Computed values

We ran r2SCAN meta-GGA on the (110) surface of TaRuAs in F-43m (TaRuAs termination above TaRuAs, from the bulk band edges) and found that its E_vac − E_VBM is 4.3 eV. We ran r²SCAN+rVV10 on the (001) surface of Ga4Sb3As in I-42m (ending in half a plane of Sb over 2 Ga, from the bulk band edges) and found that its E_vac − E_VBM is 4.8 eV. When the (11-20) surface of Ho3CuSiS7 in P6_3 (Ho termination above HoS, from the bulk band edges) is calculated with r2SCAN meta-GGA (remark: 4f levels left out), the E_vac − E_VBM is 4.6 eV. We ran r2SCAN meta-GGA on the (101) surface of CuAlTeSe in I2_12_12_1 (Cu termination above Te, from the bulk band edges) and found that its E_vac − E_VBM is 5.0 eV. We ran HSE06 hybrid DFT on the (10-10) surface of RbNiCl3 in P63/mmc (ending in Rb over Cl, from the bulk band edges) and found that its E_vac − E_VBM is 6.8 eV. We ran r2SCAN meta-GGA on the (111) surface of Lu2CdS4 in Fd-3m (a half-occupied layer of Lu termination above Cd, from the bulk band edges) and found that its E_vac − E_VBM is 4.9 eV. When the (110) surface of Ba4TiP4 in P-43n (ending in Ba (out of BaP) over P, Ba, Ba2TiP2, P, Ba, P, BaP, TiP, Ba, BaP and BaP, from the bulk band edges) is calculated with HSE06 hybrid DFT, the E_vac − E_VBM is 2.7 eV. When the (10-12) surface of BaCa2Se3 in P-3m1 (ending in BaCa2Se3 over BaCa2Se3, from the bulk band edges) is calculated with r²SCAN+rVV10, the E_vac − E_VBM is 4.7 eV.